When Mg4STe3 (space group Cm) is calculated with PBEsol, the lowest optical phonon frequency at Γ (imaginary shown as negative) is 39.34 cm⁻¹.
We ran WC on PbPdYLi (space group F-43m) (remark: doubtful: the gap is so narrow that the bands may be inverted) and found that its electron effective mass is 0.59 m_0.
When PdTa (space group P4/nmm) is calculated with BLYP, the average volume per atom is 17.5 A^3/atom.
When PtSrP<sub>2</sub> (space group P2/m) is calculated with OFR2, the average volume per atom is 21.4 A^3/atom.
When InTi<sub>2</sub>O (space group P6<sub>3</sub>/mmc) is calculated with PBEsol, the c<sub>33</sub> is 238.4 GPa, the c<sub>44</sub> is 86.67 GPa, the ν<sub>VRH</sub> is 0.297, the longitudinal sound velocity v<sub>l</sub> (polycrystalline) is 5.885 km/s, the speed of sound (shear waves, polycrystal) is 3.163 km/s and the elastic Debye temperature θ<sub>D</sub> is 435.8 K.
We ran MGGAC on AgSrSCl (space group P4/nmm) and found that its electron effective mass is 0.38 m_0.
We ran r2SCAN on Al<sub>2</sub>Ga<sub>2</sub>B<sub>2</sub>Sb<sub>3</sub>P<sub>3</sub> (space group C2) and found that its density is 4.462 g/cm³, its average nearest-neighbor distance is 2.287 Å, its lattice constant a is 5.447 Å, its b is 16.78 Å, its length of lattice vector c is 5.482 Å and its β (conventional cell) is 90.23 deg.
We ran RPA@r2SCAN on NiPdSi<sub>2</sub> (space group Cm) and found that its ΔH<sub>f</sub> is -0.22 eV/atom.
When PdMnTiZr (space group P4mm) is calculated with BEEF-vdW, the average DOS within approximately ±0.4 eV of the Fermi level is 0.823 states/eV per atom.
When PbFCl-type LaSeF (space group P4/nmm) is calculated with r2SCAN+D3(BJ), the hole effective mass m<sub>h</sub>* harmonically averaged over directions is 0.494 m_0.
When W<sub>2</sub>Nb<sub>3</sub>TaC<sub>3</sub> (space group P3m1) is calculated with r2SCAN, the average DOS within approximately ±0.2 eV of the Fermi level is 0.365 states/eV per atom.
When AuTa<sub>8</sub> (space group I4/mmm) is calculated with HSE06, the average volume per atom is 17.9 A^3/atom.
When Y2Rh4Al3Ga (space group Amm2) is calculated with r2SCAN, the ΔH<sub>f</sub> is -0.93 eV/atom.
When AlLaCN<sub>2</sub>O<sub>2</sub> (space group P3m1) is calculated with PBEsol, the calculated VBM–CBM gap is 2.70 eV.
When Sn<sub>2</sub>SiC<sub>3</sub> (space group Imm2) is calculated with r2SCAN, the hole effective mass m<sub>h</sub>* harmonically averaged over directions is 0.338 m_0, the Γ-point frequency of the computational cell's topmost phonon branch is 783.6 cm⁻¹ and the mixing enthalpy with respect to F-43m SiC and F-43m SnC is 62.79 meV per atom.
When rhombohedral BiBaO<sub>3</sub> is calculated with PBEsol (remark: doubtful: the gap is so narrow that the bands may be crossed or inverted), the calculated lowest direct bandgap is 0.970 eV.
When RbGeH3 (space group P21/m) is calculated with LDA, the compression modulus is 16 GPa.
We ran PBEsol on BiEr<sub>2</sub>Te (space group R-3m) (under 1.5 GPa) and found that its relative volume variation is -3.131 %.
When MnPt2 (space group Immm) is calculated with r2SCAN (remark: not the ground state), the ΔH<sub>f</sub> is -0.45 eV/atom.
When C15 NbCo2 (space group Fd-3m) is calculated with PBEsol, the average DOS within approximately ±0.2 eV of the Fermi level is 1.573 states/eV per atom.
When CdAg<sub>2</sub>SiSe<sub>2</sub>Te<sub>2</sub> (space group C2) is calculated with SCAN+rVV10, the electron effective mass is 0.09 m_0.
We ran WC on SnAuAg (space group R-3m) (remark: doubtful: it includes the strain energy of another functional's geometry) and found that its ΔE (vs. F-43m phase) is 12.27 meV per atom.
We ran HSE06 on AuPd<sub>6</sub>Pt (space group Fm-3m) and found that its ΔH<sub>f</sub> is -0.03 eV/atom.
When AgPt<sub>8</sub> (space group I4/mmm) (lattice parameters set to Pt<sub>8</sub>Cu values) is calculated with r2SCAN, the lowest optical phonon frequency at Γ (imaginary shown as negative) is 101.5 cm⁻¹.
When Au<sub>2</sub>ScMg (space group Fm-3m) is calculated with r2SCAN, the average DOS within approximately ±0.2 eV of the Fermi level is 0.480 states/eV per atom, the average v<sub>F</sub> is 7.890 10⁵ m/s, the direction-averaged Drude plasma frequency is 6.721 eV and the (ρλ)_avg over directions is 9.272 10⁻¹⁶ Ω m².
We ran DSH on RbCsSbF<sub>5</sub> (space group Amm2) (-1.6% (100) biaxial strain) and found that its calculated lowest direct bandgap is 8.604 eV.
When RhPt<sub>3</sub> (space group Pm-3m) is calculated with r2SCAN, the ΔH<sub>f</sub> is -0.01 eV/atom.
We ran HSE06 on Ag<sub>3</sub>LiPd<sub>2</sub>Y<sub>6</sub> (space group I4mm) and found that its average DOS within approximately ±0.4 eV of the Fermi level is 0.588 states/eV per atom.
We ran HSE06 on RuTa<sub>3</sub> (space group Immm) and found that its average DOS within approximately ±0.2 eV of the Fermi level is 0.363 states/eV per atom and its average v<sub>F</sub> is 6.358 10⁵ m/s.
We ran r2SCAN+SOC on Pb<sub>3</sub>MgS<sub>2</sub>Se<sub>2</sub> (space group R-3m) (remark: doubtful: it includes the strain energy of another functional's geometry) and found that its ΔH<sub>f</sub> is -0.77 eV/atom.
When PbBaSO<sub>6</sub> (space group P312) (lattice parameters set to RaPbSO<sub>6</sub> values) is calculated with r2SCAN (remark: without LO-TO splitting), the highest-frequency Γ mode without LO–TO splitting is 688 cm⁻¹.
When ordered W<sub>0.5</sub>Mo<sub>0.5</sub>Rh (space group I4/mmm) is calculated with LAK, the ΔH<sub>f</sub> is -0.11 eV/atom.